Computed values

## Ca<sub>2</sub>FePdO<sub>4</sub> [I4/mmm]
r2SCAN results
formation energy: -2.11 eV/atom

## MgZrNi2Bi2 [P-4m2]
r2SCAN results
formation energy: -0.41 eV/atom

## Zr<sub>5</sub>SnBi<sub>2</sub> [C2/m]
PBE results
formation energy: -0.42 eV/atom

## YW2B2 [C2/c]
PBE results
formation energy: -0.08 eV/atom

## RbBrF<sub>4</sub> [I4/mcm]
r2SCAN+rVV10 results
formation energy: -1.77 eV/atom

## hexagonal SrNiO3 [P63/mmc]
PBE results
formation energy: -1.67 eV/atom

## Sr<sub>2</sub>Br<sub>3</sub> [R3]
HSEsol results
formation energy: -2.03 eV/atom

## K<sub>2</sub>PdTe<sub>2</sub> [Immm]
HSE06 results
formation energy: -0.96 eV/atom

## Li<sub>4</sub>Ag<sub>2</sub>In [C2/m]
r2SCAN+rVV10 results
formation energy: -0.20 eV/atom

## C<sub>2</sub>N<sub>2</sub>SBr<sub>2</sub> [P2<sub>1</sub>/m]
r2SCAN+D4 results
formation energy: 0.26 eV/atom

## TlBiS2 [Fd-3m]
PBE results
formation energy: -0.41 eV/atom

## TiNbS<sub>2</sub> [P2<sub>1</sub>/m]
r2SCAN results
formation energy: -1.36 eV/atom

## Li<sub>2</sub>MoNF<sub>5</sub> [P-1]
r2SCAN results
formation energy: -2.57 eV/atom

## Cr<sub>2</sub>F<sub>7</sub> [Imma]
r2SCAN+U results
formation energy: -2.78 eV/atom

## Fe<sub>2</sub>Be<sub>2</sub>Si [I4/mmm], spin-restricted
r2SCAN results
formation energy: -0.06 eV/atom

## KH4BO4 [I41/a]
r2SCAN results
formation energy: -1.64 eV/atom

## HoSF [P4/nmm]
PBE results
formation energy: -3.00 eV/atom

## KNiCl<sub>3</sub> [P6<sub>3</sub>/mmc]
PBE results
formation energy: -1.21 eV/atom

## CoBeP [Pnma]
r2SCAN results
formation energy: -0.32 eV/atom

## Li<sub>2</sub>MnTeSe [R3m]
r2SCAN results
formation energy: -1.06 eV/atom

## CrO3 [Ama2]
PBE results
formation energy: -1.65 eV/atom
observed: CrO3 (orthorhombic, Ama2): formation enthalpy -584 kJ/mol

## TiOF<sub>2</sub> [P4mm]
r2SCAN+rVV10 results
formation energy: -3.50 eV/atom

## CsLaTe<sub>2</sub> [R-3m]
r2SCAN+rVV10 results
formation energy: -1.76 eV/atom

## TaV<sub>4</sub>SnC<sub>3</sub> [Pmn2<sub>1</sub>]
PBE results
formation energy: -0.43 eV/atom